Simulation summary

- α-cristobalite SiO2(101) with 4.9 single silanols per nm², band of the bend of OH bonded to Si (mixed with the Si-O stretch of OH bonded to Si; the lower in wavenumber of 2 such; 3 modes per cell) at the reacting site before the step O-H* + Si(nPr)Cl3 → O-SiCl3* + C3H8, 1.6 nm² cell: r2SCAN+rVV10 fraction of the band's vibrational character from the assigned motion 64 %
- Si(100)-(2×1), with one H on each dimer atom, band of the rock of CH3 bonded to C (mixed with the rock of CH2 bonded to two C; rock of CH2 bonded to C and Si; the 3rd highest in wavenumber of 3 such; one mode per cell) at the reacting site after the step Si-H* + Si(nPr)Cl3 → Si-Si(nPr)Cl2* + HCl, 1.2 nm² cell: r2SCAN+rVV10 (remark: the product may have lower forms) fraction of the band's vibrational character from the assigned motion 31 %